First-principles data

[PBEsol (partly with r2SCAN force constants) + T-matrix and Boltzmann transport] 4H-SiC (P63mc), Cr on C's site, 4H polytype, quasi-cubic (k) C site, neutral, 2 unpaired electrons, Cr relaxed off the site, like an interstitial beside a vacancy, 1e20 defects/cm³, averaged over directions (remark: the same calculation in r2SCAN missed its lab check; leaves out scattering by the defect's spin or reorientation; from a small supercell, whose images affect the defect strongly): lattice thermal conductivity reduction at 300 K = 65 %, excess thermal resistivity at 300 K = 4.4 m K/kW
[r2SCAN + T-matrix and Boltzmann transport] wurtzite gallium(III) nitride (P6₃mc), Clᵢ, q = +1, defect density 1×10²⁰ cm⁻³, without phonon-carrier scattering, orientational average (remark: this method missed its lab check on dopants that give free carriers; the defect's scattering is probably a little low): lattice thermal conductivity reduction at 300 K = 71 %, excess thermal resistivity at 300 K = 10 m K/kW